Computed values

Compound; System; Functional; Remark; In 3d5/2 binding energy (referenced to the vacuum level of the adsorbate-free surface, calibrated to one measured line) [eV]
clean bixbyite In2O3(111) surface; "surface In atom (bonded to 5 O, and to F of the adsorbate; 0.9 Å below the adsorbate-free surface's top heavy atom; one of 2 alike) beside reacted SiF4 (split into F3Si (on O) and F (on In)), 0.56 nm⁻² coverage"; HSE06 ΔSCF on r2SCAN+rVV10 geometries; "its lab check passed, but had no case like this; its calibration, in a metal, may not carry over; other products may be lower"; 449.69